DFT results

3C-SiC (F-43m) with Bi on 1.56% of the C sites (7.6×10²⁰ cm⁻³), periodic array of neutral dopants, at the undoped r2SCAN lattice, no spin-orbit coupling; HSE06 on r²SCAN geometries (remark: not checked against measurements; the valence band edge is ill-defined); mean energy of the Bi p level in the valence band (above the valence band edge) -0.19 eV; bottom of the Bi p level in the valence band (above the valence band edge) -0.21 eV; top of the Bi p level in the valence band (above the valence band edge) -0.17 eV; filling of the Bi p level in the valence band 100 %; share on Bi of the Bi p level in the valence band 34 %